Crystal	Symmetry	System	Theory	Calculated band gap [eV]	expt.
Ba2CdB2O6	R-3m	-	r²SCAN	3.87	-
Mg2C3	Pnnm	at 6 GPa	HSE06	2.40	-
Co2Rh3Pt2	C2/m	-	PBEsol+DMFT	0.00	-
half-Heusler TiCoAs	-	-	SCAN	1.55	-
La3AuGa5	P-62m	-	SCAN	0.00	-
Ag2SiS3	P2_1/c	(001) in-plane biaxial strain of +2%	r²SCAN	1.81	-
Fe6O	P-31m	-	HSE06	0.00	-
Zn4S2SeTe	P3m1	-2% uniaxial strain along [0001]	HSE06@PBE	1.24	-
AgAuN2O6	P2	-	GGA-PBEsol	1.16	-
Ti6MoCu	Pmmm	-	BEEF-vdW	0.00	-
Pd8Ni3Pt	P1	-0.8% strain applied along the [100] axis	HSE06	0.00	-
LaZnAl2Si	I4mm	-	r2SCAN+D3(BJ)	0.00	-
Ti2Nb2MoNi	P4mm	(110) in-plane biaxial strain of +3%	r²SCAN	0.00	-
Ba3Ag2Sb4	C2/m	+1.5% shear strain between [001] and [010]	HISS+SOC	0.00	-
SnCdSe2	P3m1	-	PBEsol0	1.19	-
InN	R3m	-	HSE06	0.55	InN (wurtzite, P63mc): band gap = 0.69 eV (0 K)
Sc2In2C	R-3m	-	HSE06	0.00	-
NbV2S2Se4	P3m1	magnetic ordering: ferromagnetic	HSE03	0.00	-
C4H12Cl2CoN20	P4nc	at a pressure of 8 GPa	DD-RSH-CAM	5.92	-
Fe3Ge	Pm-3m	spins up-up-down	SCAN+rVV10	0.00	-
Li2PtH6	Fm-3m	-	r²SCAN	3.26	-
Sr2Co2In	Immm	spins alternating (001) planes	r²SCAN	0.00	-
Fe3Pt12Al	P4/mmm	+2.25% biaxial strain in the (001) plane, other dimensions held	PBEsol+DMFT	0.00	-
Cr5Ge	Cmmm	-	GGA-PBEsol	0.00	-